First-principles data

crystal; space group; case; functional; remark; energy of formation [eV/atom]
PtTi3Ge4; Pm; -; GGA-PBEsol; -; -0.53
BeLiSb; P63mc; -; GGA-PBEsol; -; -0.27
VLi2F5; C2/c; -; PBE+U; -; -3.23
Fe13Pt3; P4/mmm; -; GGA-PBEsol; -; -0.02
ordered Mg0.5Zn0.5Te; Amm2; -; rev-vdW-DF2; -; -0.43
NiIrPd2Ge2; P-6m2; -; PET-OMat-S (machine-learned potential); -; -0.28
Ta3ZrSi4; Pmm2; -; GGA-PBEsol; -; -0.37
ordered Si0.5Sn0.5; Amm2; -; GGA-PBEsol; doubtful: it includes the strain energy of another functional's geometry; 0.27
In3P2As; Cc; -; GGA-PBE; doubtful: it includes the strain energy of another functional's geometry; -0.24
Ge2SnS2Te; Imm2; -; AM05; -; -0.23
NiCoMnGe; F-43m; -; r²SCAN; doubtful: it includes the strain energy of another functional's geometry; -0.32
cubic SnBaO3; -; started as Pm-3m; GGA-PBEsol; -; -2.26
Mn2La2N3Cl3; P-6m2; -; GGA-PBEsol; doubtful: it includes the strain energy of another functional's geometry; -0.89
Cs4As3Cl3; Cm; -; LDA; -; -1.29
Zn2PI; P3m1; -; LDA; -; -0.31
CaCdPt5Zn5; P3m1; -; r²SCAN; doubtful: it includes the strain energy of another functional's geometry; -0.46
GeSi3C3Sn; R3m; -; GGA-PBEsol; -; 0.36
Ba2ZrSnO6; P4/mmm; -; GGA-PBE; -; -2.75
Al2YLaO6; Imm2; -; WC; -; -3.49
ordered Mg0.5Zn0.5O; R3m; -; WC; -; -2.06
CoAgCu2; Cmmm; -; MACE-MPA-0 (machine-learned potential); -; 0.26
WReS3Se; P3m1; -; LDA; doubtful: it includes the strain energy of another functional's geometry; -0.63
MgHgS2; R3m; -; GGA-PBE; -; -0.76
MoSnSe2Te2; P-6m2; -; GGA-PBEsol; doubtful: it includes the strain energy of another functional's geometry; -0.30
HfPbBa2O6; P4/mmm; -; GGA-PBEsol; doubtful: it includes the strain energy of another functional's geometry; -2.57
ordered Si0.5Ge0.5; P63/mmc; -; revTPSS; -; 0.27
Au2RbBr3; Cmcm; -; LAK; doubtful: it includes the strain energy of another functional's geometry; -0.87
Ti3Se2Te4; P3m1; -; r2SCAN+rVV10; doubtful: it includes the strain energy of another functional's geometry; -0.97
Bi5Hf3La; P-62m; -; PET-OMat-S (machine-learned potential); -; 0.31
V2CoO5; Cc; -; PBE+U; -; -2.18
AlMgSi; P4/nmm; -; SevenNet-l3i5 (machine-learned potential); -; -0.01
Cu3TlO2; R-3m; -; GGA-PBE; -; -0.39